Simulation summary

HfMoGe (space group Pnma, No. 62), ε_biax = +4.5% in the (100) plane | r²SCAN | lattice parameter along the a axis: 6.738 angstrom | b: 3.689 angstrom | unit cell dimension c: 8.690 angstrom | D_calc: 10.67 g/cm^3 | average distance from each atom to its closest neighbor: 2.678 angstrom | shortest Mo–neighbor distance in the first coordination shell: 2.634 angstrom
strontium zinc oxide (space group R-3m, No. 166), ε_biax = +2% in the (10-10) plane | r²SCAN | lattice parameter along the a axis: 3.772 angstrom | unit cell dimension c: 18.24 angstrom | D_calc: 4.022 g/cm^3 | average distance from each atom to its closest neighbor: 1.947 angstrom | shortest Sr–neighbor distance in the first coordination shell: 2.531 angstrom | longest Sr–neighbour distance in the first coordination sphere: 2.558 angstrom
Cs2PbClBr5 (space group I4mm, No. 107) | r²SCAN | lattice parameter along the a axis: 7.753 angstrom | unit cell dimension c: 11.06 angstrom | D_calc: 4.537 g/cm^3 | average distance from each atom to its closest neighbor: 2.943 angstrom | average nearest-neighbor distance for bromine atoms: 2.718 angstrom
TaNb3As2P2 (space group Cm), -3.6% biaxial strain in the (001) plane | r²SCAN | lattice parameter along the a axis: 11.65 angstrom | b: 3.265 angstrom | unit cell dimension c: 7.002 angstrom | D_calc: 8.695 g/cm^3 | average distance from each atom to its closest neighbor: 2.517 angstrom | shortest Nb–neighbor distance in the first coordination shell: 2.487 angstrom
AuCuCoSn (space group P3m1, No. 156) | r²SCAN | lattice parameter along the a axis: 3.983 angstrom | unit cell dimension c: 4.933 angstrom | D_calc: 10.74 g/cm^3 | average distance from each atom to its closest neighbor: 2.508 angstrom | shortest Au–neighbor distance in the first coordination shell: 2.587 angstrom | longest Au–neighbour distance in the first coordination sphere: 2.632 angstrom
TiRu2RhAl2 (space group Cmmm, No. 65), uniaxial [010] strain of -1.2% | r²SCAN | lattice parameter along the a axis: 4.290 angstrom | b: 12.45 angstrom | unit cell dimension c: 3.049 angstrom | D_calc: 8.297 g/cm^3 | average distance from each atom to its closest neighbor: 2.572 angstrom | shortest Ru–neighbor distance in the first coordination shell: 2.568 angstrom
MoWO6 (space group P4/n) | HSE | lattice parameter along the a axis: 5.193 angstrom | unit cell dimension c: 8.168 angstrom | D_calc: 5.665 g/cm^3 | average distance from each atom to its closest neighbor: 1.789 angstrom
Mg4Pt3AuGa2 (space group C2, No. 5) | r²SCAN | lattice parameter along the a axis: 8.865 angstrom | b: 5.482 angstrom | unit cell dimension c: 8.274 angstrom | D_calc: 9.545 g/cm^3 | average distance from each atom to its closest neighbor: 2.601 angstrom | conventional unit-cell parameter β: 118.2 deg
PbMg4SeTe4 (space group I4/mmm, No. 139), P = 4 GPa | r²SCAN | lattice parameter along the a axis: 4.151 angstrom | unit cell dimension c: 29.27 angstrom | D_calc: 5.886 g/cm^3 | average distance from each atom to its closest neighbor: 2.860 angstrom | shortest Pb–neighbor distance in the first coordination shell: 2.935 angstrom | longest Pb–neighbour distance in the first coordination sphere: 3.071 angstrom
FeGa2Al6 (space group P-62m) | r²SCAN | lattice parameter along the a axis: 7.023 angstrom | unit cell dimension c: 3.237 angstrom | D_calc: 4.289 g/cm^3 | average distance from each atom to its closest neighbor: 2.515 angstrom
CdI2-type silicon disulfide, ε_biax = -1.5% in the (0001) plane | HSE06+D3 | lattice parameter along the a axis: 3.208 angstrom | unit cell dimension c: 5.995 angstrom | D_calc: 2.865 g/cm^3 | average distance from each atom to its closest neighbor: 2.271 angstrom | shortest S–neighbor distance in the first coordination shell: 2.271 angstrom | longest S–neighbour distance in the first coordination sphere: 2.271 angstrom [observed: unstrained SiS2 (Ibam): density = 2020 kg/m³ (298 K)]
anti-CdI2-type Ti2O (space group P-3m1), -2% uniaxial strain along [1-100] | r²SCAN | lattice parameter along the a axis: 2.913 angstrom | unit cell dimension c: 4.833 angstrom | D_calc: 5.160 g/cm^3 | average distance from each atom to its closest neighbor: 2.120 angstrom | shortest Ti–neighbor distance in the first coordination shell: 2.120 angstrom | longest Ti–neighbour distance in the first coordination sphere: 2.145 angstrom [observed: unstrained Ti2O (anti-CdI2 type, P-3m1): a = 2.96 Å (298 K); unstrained Ti2O (hexagonal, P-3m1): density = 5 g/cm³ (X-ray density)]
Sc3SnO (space group Pm-3m, No. 221) | r²SCAN | lattice parameter along the a axis: 4.434 angstrom | D_calc: 5.136 g/cm^3 | average distance from each atom to its closest neighbor: 2.401 angstrom | mean interatomic distance between tin and its 12 nearest neighbouring atoms: 3.135 angstrom
Ga6P3SbAs2 (space group Cm, No. 8) | r²SCAN | lattice parameter along the a axis: 14.81 angstrom | b: 3.971 angstrom | unit cell dimension c: 9.497 angstrom | D_calc: 4.840 g/cm^3 | average distance from each atom to its closest neighbor: 2.402 angstrom | conventional unit-cell parameter β: 105.9 deg
Ni5InP (space group P4/mmm) | r²SCAN | lattice parameter along the a axis: 3.652 angstrom | unit cell dimension c: 6.366 angstrom | D_calc: 8.589 g/cm^3 | average distance from each atom to its closest neighbor: 2.327 angstrom
InAl2N3 (space group Imm2, No. 44), ε_biax = +2.4% in the (001) plane | r²SCAN | lattice parameter along the a axis: 3.288 angstrom | b: 9.949 angstrom | unit cell dimension c: 4.449 angstrom | D_calc: 4.810 g/cm^3 | average distance from each atom to its closest neighbor: 1.941 angstrom | shortest Al–neighbor distance in the first coordination shell: 1.898 angstrom